Calculated properties

Formula & Functional & Remark & Upper bound on log10(k$_∞$/cm³ molecule⁻¹ s⁻¹) at 100 °C & Upper bound on log10(k$_∞$/cm³ molecule⁻¹ s⁻¹) at 200 °C & Upper bound on log10(k$_∞$/cm³ molecule⁻¹ s⁻¹) at 300 °C & Upper bound on log10(k$_∞$/cm³ molecule⁻¹ s⁻¹) at 400 °C \\
\hline
the gas-phase ligand exchange GaH2F + AlH3 → GaH3 + AlH2F & collision theory for hard spheres 5 Å across & not checked against measurements; no saddle was found, and the real rate may be far lower & -9.3 & -9.3 & -9.2 & -9.2 \\
protonolysis reaction In(OH)Cl$_2$(g) + H$_2$O(g) → In(OH)$_2$Cl(g) + HCl(g) & collision-limit rate theory on PBE0-D3(BJ)//ωB97X-D3(BJ) & the same calculation in ωB97M-V missed its lab check on rates; no saddle was found, and the real rate may be far lower & -21.5 & -19.0 & -17.3 & -16.1 \\
gas-phase ligand exchange CuI + Al(N(CH3)2)3 → Cu(N(CH3)2) + Al(N(CH3)2)2I & collision-limit rate theory on PBE0-D3(BJ)//ωB97X-D3(BJ) & not checked against measurements; no saddle was found, and the real rate may be far lower; the pair may be trapped as a complex & -24.2 & -20.6 & -18.3 & -16.7 \\
the gas-phase ligand exchange NbF5 + Ga(CH3)3 → Nb(CH3)F4 + Ga(CH3)2F & collision-limit rate theory on PW6B95-D3(BJ)//ωB97X-D3(BJ) & not checked against measurements; no saddle was found, and the real rate may be far lower & -11.8 & -11.1 & -10.6 & -10.3 \\